K9Hg5TlTe5 (space group I-4, no. 82) / a fit to the RPA's screening (on r2SCAN's bands) / inverse range of the dielectric screening 1.10 Å⁻¹
Bi2Se2S (space group R-3m) / DFT (r2SCAN) / net magnetic moment μ 0.00 μB per atom
LaNiRu (space group Imma, no. 74), (101) face / DFT (r2SCAN) / work function Φ 2.59 eV
SrO (space group P63/mmc), (11-216) surface / DFT (r2SCAN) (remark: on (1 1 −2 16), C next to Sr, H to O and Sr) / energy barrier for dissociating gaseous CH4 on the surface (r²SCAN) 0.34 eV / CH4 dissociation barrier relative to the adsorbed molecule at the r2SCAN level 0.53 eV / E_TS for CH4 dissociation in r2SCAN 0.34 eV
EuBO3 (space group R-3c) / hybrid DFT (HSE06) / computed band gap 2.94 eV
LiFeGeO4 (space group Pnma), ion: Li, by: vacancy, directions: 1 / a learned potential (on structures that it relaxed and DFT didn't) / Li vacancy migration barrier along the lowest-energy path (machine-learning potential) 0.14 eV
V5Al2C3 (space group R-3m, no. 166), (0001) face / DFT (r2SCAN) / E_surf 2.42 J/m2
TbTa3O9 (space group C2/m) / hybrid DFT (HSE06) / volume 13.8 Å³ per atom
Ca2NbO4 (space group Pbca, no. 61) / DFT (r2SCAN) / density 4.19 g/cm^3 / E_hull (compound itself excluded from the hull) 97 meV per atom / cohesion energy 6.20 eV/atom
Ba3GaO (space group Pm-3m, no. 221) / DFT (r2SCAN) / volume 32.0 Å³ per atom
LaCu4P3 (space group P4/nmm, no. 129), (112) face / DFT (r2SCAN) / E_surf 0.66 J/m2
SrCaZr2O6 (space group R-3, no. 148) / B3LYP / net magnetic moment μ 0.00 μB per atom
Sr2IrBe (space group R3m, no. 160) / r2SCAN+rVV10 / net magnetic moment μ 0.00 μB per atom
Ag7MnGaSn3Te4Se8 (space group P1, no. 1) / r2SCAN+rVV10 / volume 28.4 Å³ per atom
LaZr3N5 (space group C2/m, no. 12), (110) face / DFT (r2SCAN) / E_surf 1.57 J/m2
Be3TaN3 (space group P-6m2), (20-21) surface / DFT (r2SCAN) (remark: may be polar) / E_surf 2.35 J/m2
WSi2P4 (space group P63/mmc) / r2SCAN+rVV10 / volume 18.6 Å³ per atom
Li2Mg3Hg3SiS9 (space group Cm, no. 8), (31-1) face / DFT (r2SCAN) / E_surf 0.47 J/m2
GaAlTe2 (space group Cm, no. 8), neutral vacant aluminum site / r2SCAN+rVV10 / change in total cell magnetization due to one vacancy 0.00 μ_B
SrTe2O7 (space group P2/c, no. 13) / DFT (r2SCAN) / shear modulus μ 16 GPa / Young's modulus (Y) 44 GPa
Ba2ZnTeF4 (space group Amm2) / DFT (r2SCAN) / net magnetic moment μ 0.00 μB per atom
Sc2GaAs (space group Cmcm, no. 63), (111) face / DFT (r2SCAN) / work function Φ 4.01 eV
Dy2Se2S (space group Immm) / r2SCAN+rVV10 / compression modulus 53 GPa
Ba(O2)2 (space group R-3m, no. 166) / r2SCAN+rVV10 / ΔH_f -1.31 eV/atom
Zr4VMo12SbO48 (space group P3) / r2SCAN+rVV10 / volume 14.8 Å³ per atom
CdF2 (space group P42/mnm) / r2SCAN+rVV10, averaged at 300 K / average hole effective mass 2.40 m_0
BaTiN2 (space group P2_1/c, no. 14), (100) face / DFT (r2SCAN) / E_surf 0.51 J/m2
NiNbO4 (space group C2/m), (40-1) surface / DFT (r2SCAN) / work function Φ 6.34 eV
GaSi2O4(AsO4) (space group P3_2, no. 145) / r2SCAN+rVV10 / density 3.56 g/cm^3 / E_hull (compound itself excluded from the hull) 67 meV per atom / cohesion energy 5.52 eV/atom
theta-Al2O3 (space group C2/m, no. 12) / HSE06 (on a learned potential's structures, which DFT didn't relax again where its forces were small, with any size correction from that potential's own relaxations, and in HSE06's lattice) (remark: here with no correction for the supercell's size) / lowest barrier to long-range interstitial Cu migration with the HSE06 hybrid functional 0 eV
Ca3CdO4 (space group P4/mmm, no. 123), nitrogen-for-oxygen substitution / r2SCAN+rVV10, against HSE06's band edges / defect donor level below the conduction band edge 2.45 eV / acceptor ionization energy 1.57 eV / min(E_T − E_V, E_C − E_T) for the deepest defect level 1.57 eV
Mn15Ni47BeB (space group Imm2, no. 44) / DFT-PBEsol / volume 10.6 Å³ per atom